{"compound": "AlAgLi2", "space_group": "F-43m", "method": "rev-vdW-DF2", "remark": "without LO-TO splitting", "highest phonon wavenumber at q = 0 (without LO–TO splitting) [cm-1]": 390}